[LAK on r²SCAN geometries] amorphous ternary oxide containing indium and zinc in a mole ratio of 1 to 3, Zn atom (bonded to 4 O; to 5 O without the defect; 2.43 Å from the defect) at an O vacancy holding one H (charge +1; as H on metal; the missing O was bonded to 1 In and 3 Zn; nearest metals Zn at 2.0 Å, Zn at 2.0 Å, In at 2.4 Å, Zn at 2.4 Å and Zn at 3.2 Å) (remark: such values missed their lab check; a learned potential made the glass; the sign means little, as η is near 1): quadrupole coupling C_Q of ⁶⁷Zn = 24.9 MHz